We ran GGA-PBEsol on BiAlO$_{3}$ [Imma] and found that its atomic volume is 10.7 Å³/atom.
We ran r²SCAN on ordered MgBr$_{0.5}$Cl$_{1.5}$ [Pm] (remark: doubtful: it includes the strain energy of another functional's geometry) and found that its energy difference ΔE with respect to the Cm ordered configuration is 0.040 meV per atom.
When a free-standing 2D crystal of BiGaTe$_{3}$ is calculated with GGA-PBEsol, the mean nearest-neighbour (NN) spacing is 2.733 Å, the thickness t measured between outermost atomic centres is 4.360 Å, the unit cell dimension a is 4.116 Å, the b is 24.43 Å and the mean radius of the first coordination shell around the gallium site is 2.720 Å.
We ran SCAN on MgNi4S6 [R-3] (-0.5% uniaxial strain along [0001]) and found that its calculated band-gap energy is 0.00 eV.